{"formula": "Cd2Sn3O8", "sg": "P4332", "xc": "HSE06", "energy of formation [eV per atom]": -1.48}
{"formula": "Na2PtTe3", "sg": "C2/m", "xc": "r2SCAN+rVV10", "energy of formation [eV per atom]": -0.67}